Simulation summary

Crystal & Symmetry & Case & Theory & Remark & Result & measured \\
\hline
CaFe2Al2O7 & R-3c & - & PBE+U & - & theoretical gap between filled and empty bands at the mesh's k-points, which can be wider than the band gap (0 if under 0.1 eV) 3.50 eV & - \\
cubic zirconium nitride & - & under uniaxial strain of +1.5% in the [001] direction, other dimensions fixed & DFT (PBEsol) & - & density of states within about 0.2 eV of the Fermi level 0.333 states/eV per atom; mean Fermi velocity 10.14 10⁵ m/s; energy relative to the unstrained cell 4.257 meV/atom; uniaxial stress, positive in tension 7.924 GPa & - \\
Sn₅MgO₆ & P4mm & - & DFT-LDA & - & theoretical band gap 0.66 eV & - \\
TiZn₂SiO₆ & R3 & - & DFT (PBEsol) & doubtful & electron effective mass 3.42 m_e & - \\
calcium magnesium nitride & P3̄m1 & - & DFT (PBE) & - & elastic constant C13 51.67 GPa; elastic constant C33 168.3 GPa; elastic constant C44 85.62 GPa; Poisson's ratio (Hill average) 0.209; longitudinal speed of sound in a polycrystal 8.291 km/s; transverse speed of sound in a polycrystal 5.027 km/s & - \\
scandium aluminate & R32 & - & MACE-MPA-0 (machine-learned potential) & - & elastic constant C44 88.81 GPa; Poisson's ratio (Hill average) 0.281; longitudinal speed of sound in a polycrystal 9.112 km/s; transverse speed of sound in a polycrystal 5.029 km/s; elastic Debye temperature 766.1 K & ScAlO3 (Pnma): longitudinal speed of sound 9.25 km/s (polycrystal, bulk density 4.15 g/cm3); ScAlO3 (perovskite, Pnma): transverse speed of sound 5.72 km/s (isotropic aggregate value) \\
zincblende zinc telluride & - & under biaxial strain of +3% in the (001) plane & bond-order (force field) & - & lowest optical phonon at the zone centre (negative if imaginary) 230.6 cm⁻¹ & - \\
AlY₂ScO₆ & P6̄m2 & - & MACE-MPA-0+D3(BJ) (machine-learned potential) & - & volume 12.7 Å³/atom & - \\
PbV5Ge6 & P3m1 & on the lattice of PbSi5Ge6 & DFT (PBE) & doubtful & density of states within about 0.4 eV of the Fermi level 0.836 states/eV per atom; spin polarisation near the Fermi level 12.26 %; largest spin moment on one atom 0.626 μB & - \\
D022 TaAl3 & I4/mmm & - & r2SCAN meta-GGA & without LO-TO splitting & highest zone-center phonon 369 cm-1 & - \\
Mn₂Na₂PAs & P4mm & in the ferromagnetic phase & AM05 & - & theoretical band gap 0.00 eV & - \\
In2Al2As3P & Pm & - & HSE06@PBE & - & theoretical smallest direct gap 1.469 eV & - \\
ordered In₀.₅Sc₀.₅N & P3m1 & - & PET-MAD-S 1.6 (machine-learned potential) & without LO-TO splitting & highest zone-center phonon 557 cm-1 & - \\
germanium monosulfide & P6₃/mmc & - & revPBE & - & theoretical band gap 0.00 eV & GeS (Pnma): band gap 1.6 eV \\
WNbSe₂S₂ & P3m1 & - & GFN1-xTB (tight binding) & - & volume 17.6 Å³/atom & - \\
Ga3AlAs4 & R3m & - & DFT (PBE) & - & theoretical band gap 0.67 eV & Ga0.75Al0.25As (alloy, F-43m): band gap 1.81 eV (film, 300 K, direct, reflectivity) \\
ordered Si₀.₅Ge₀.₅ & P6₃/mmc & - & DFT-LDA & - & formation energy 0.35 eV/atom & - \\
Hg₂La & P6/mmm & - & r2SCAN meta-GGA & - & lowest optical phonon at the zone centre (negative if imaginary) 43.54 cm⁻¹ & - \\
ordered AlP₀.₅As₀.₅ & Cc & - & DFT (PBE) & - & theoretical band gap 1.45 eV & - \\
tin monoxide & - & nanosheet & DFT-LDA & - & ionization potential 5.70 eV & - \\
ZrSiC₂ & P6₃mc & under biaxial strain of +1% in the (0001) plane & DFT (PBEsol) & - & strain normal to the (0001) plane -0.540 % & - \\
WMoTe4 & P-6m2 & +3% biaxial strain in the (0001) plane, other dimensions held & HSE06@PBE & - & theoretical band gap 1.00 eV & - \\
diamond cubic silicon & Fd3̄m & - & DFT (PBE) & - & bulk modulus 89 GPa & bulk modulus 99 GPa (diamond) \\
V₂MnCrO₈ & C2/m & - & r2SCAN meta-GGA & - & magnetic moment 0.58 μB/atom & - \\